When K5Sb2P2 [C2/m] is calculated with r2SCAN, from the Fermi surface, the mean plasma frequency is 1.18 eV.
We ran r2SCAN, from the Fermi surface on NbAu [P4/nmm, no. 129] and found that its mean plasma frequency is 3.18 eV.
We ran r2SCAN, from the Fermi surface on Cu3GeSe4 [I-42m, no. 121] and found that its mean plasma frequency is 2.99 eV.
When maslovite (BiPtTe) is calculated with r2SCAN+rVV10, from the Fermi surface, the mean plasma frequency is 3.90 eV.
When In4PbBi3 [I4/mcm, no. 140] is calculated with r2SCAN, from the Fermi surface, the mean plasma frequency is 3.83 eV.
When Ti2AlN [P63/mmc, no. 194] is calculated with r2SCAN, from the Fermi surface, the mean plasma frequency is 3.95 eV.
When Pb3As2 [R-3m, no. 166] is calculated with r2SCAN, from the Fermi surface, the mean plasma frequency is 2.48 eV.
When δ-MoN [P63mc] is calculated with r2SCAN, from the Fermi surface, the mean plasma frequency is 3.37 eV.